{"compound": "ZrRhSb", "space_group": "F4̄3m, No. 216", "method": "r2SCAN", "relative energy of the ZrBeSi-type structure [meV per atom]": 370}